First-principles data

Q: What does PET-MAD-S 1.6 (machine-learned potential) give for CaMg5Pt6 [Cmmm]?
A: The arithmetic mean of the Voigt and Reuss shear moduli is 45.44 GPa, the E_VRH is 119.3 GPa, the ν_VRH is 0.312, the longitudinal wave velocity of the polycrystalline aggregate is 3.850 km/s, the transverse sound velocity vt of the polycrystalline aggregate is 2.011 km/s and the Debye temperature (elastic) is 263.6 K.

Task: estimate the PET-OMat-S (machine-learned potential) result for Ti at the Ta position in TaIrCoAl [P4mm, no. 99] (substitution level 1/8).
Answer: ΔE_sub -0.36 eV

Q: What does PET-OMAD-S (machine-learned potential) give for neutral interstitial Ag in K2NaAg3C6N6 [P-31m, no. 162] (54-atom supercell, elemental reference states)?
A: The formation energy is 0.76 eV.

Task: estimate the r²SCAN-L result for La4Zn3Ga [R-3m, no. 166].
Answer: N(E) within ~0.4 eV of EF 0.959 states/eV per atom

Q: What does r²SCAN-L give for neutral interstitial Y in MgY3N [Pm-3m, no. 221] (40-atom host supercell)?
A: The N(E) within ~0.4 eV of EF is 0.719 states/eV per atom.

Task: estimate the MS0 result for neutral Pt on the Pd site (site 3 of 5) in PtPd12Bi3 [P4/mmm, no. 123] (32-atom host supercell).
Answer: N(E) within ~0.4 eV of EF 0.796 states/eV per atom

Q: What does DFT-PBEsol give for the (010) surface of BaVS3 [Cmc21] (11.4 Å film)?
A: The average nearest-neighbor distance is 2.424 Å, the height difference between the highest and lowest nuclei in the film is 9.630 Å and the shortest interatomic distance is 2.189 Å.

Task: estimate the MACE-MPA-0 (machine-learned potential) result for Al at the Ga position in YPd5Ga [P4/mmm, no. 123] (substitution level 1/4).
Answer: ΔE_sub -0.42 eV